Computed values

Calculations on B on Si's site next to P on Si's site in α-quartz SiO2 [P3221] (net spin 1 μB at charge -1 and 0 μB at charge -2, in a metastable form at charge -2) with HISS + one-dimensional multiphonon theory with HSE06 coupling (remark: one charge is never the lowest (negative U); the pair isn't bound at some charges; the repulsion is overstated; such values missed their lab check badly, and real capture can be far faster) yield a direct nonradiative multiphonon electron capture cross section at T = 300 K, initial charge state -1 of 1.5e-19 cm².

Calculations on Ba on Hf's site next to Ta on Hf's site in monoclinic HfO2 [P21/c] (net spin 0 μB at charge -1 and 1 μB at charge -2) with HISS + one-dimensional multiphonon theory with HSE06 coupling (remark: such values missed their lab check badly, and real capture can be far faster) yield a direct nonradiative multiphonon electron capture cross section at T = 300 K, initial charge state -1 of 4.2e-16 cm².

With DD-r2SCAN + one-dimensional multiphonon theory with HSE06 coupling, we obtain for vanadium on the zinc site in wurtzite ZnO [P63mc, hexagonal] (net magnetization 0 μB (q = +3), 1 μB (q = +2)) (remark: other routes probably dominate; the repulsion is overstated; such values missed their lab check badly, and real capture can be far faster) a direct NMP hole capture cross section, 300 K, charge state +2 of 3.6e-24 cm².

Calculations on tin on the hafnium site (SnHf) in HfSiO4 [I41/amd, tetragonal] (net magnetization 1 μB (q = +1), 0 μB (q = 0)) with HSE06 + one-dimensional multiphonon theory (remark: from an extrapolated curve; such values missed their lab check badly, and real capture can be far faster) yield a direct NMP hole capture cross section, 300 K, charge state 0 of 1.3e-18 cm², a direct NMP hole capture cross section, 150 K, charge state 0 of 1.2e-21 cm², a direct NMP hole capture cross section, 450 K, charge state 0 of 2e-17 cm², a direct multiphonon hole capture coefficient at 300 K for the defect in charge state 0 of 7.7e-12 cm³/s and an activation energy of the hole capture cross section near 300 K for charge state 0 of 0.21 eV.